Calculated properties

MACE-MPA-0 (machine-learned potential) run on Cd2CoSn (P63/mmc) finished: E_form = 0.1 eV/atom
WC run on Sr6Bi3I2Br (C2/m) finished: E_form = -1.5 eV/atom
DFT-HSE06 run on RbInMo2O8 (P-3m1) finished: E_form = -2.0 eV/atom
SevenNet-l3i5 (machine-learned potential) run on ordered Mg0.75Cd0.25O (P4/mmm) finished: E_form = -2.2 eV/atom